Calculated properties

Q: What does DFT-HSE06 give for Al substituting for Co in CoSn2 (I4/mcm) (1 in 8) (remark: doubtful: it includes the strain energy of another functional's geometry)?
A: The substitution energy E_sub is 0.1 eV.

Task: estimate the DFT-HSE06 result for the (001) InZnSr3 surface (Cmcm) (11.3 Å film).
Answer: density of states within about 0.2 eV of the Fermi energy 0.475 states/eV per atom